Calculations on monoclinic La6N2Se3S (C2) with DFT-PBEsol (remark: without LO-TO splitting) yield a top zone-centre optical mode of 285 cm⁻¹.
Calculations on rhombohedral ordered Mg0.5Hg0.5S (R-3m) with DFT-PBEsol yield a static εr of 8.6.
With PET-MAD-S 1.6 (machine-learned potential), we obtain for rhombohedral Sr2PtPd3 (R-3m) (-1.6% isotropic strain within the (10-10) plane) a strain energy of 5.425 meV atom⁻¹ and a mean biaxial stress (tension positive) of -2.705 GPa.
Calculations on tetragonal Hf4CoP (I422) with PET-OMat-S (machine-learned potential) yield a lowest optical phonon frequency at Γ (imaginary shown as negative) of -26.43 cm⁻¹.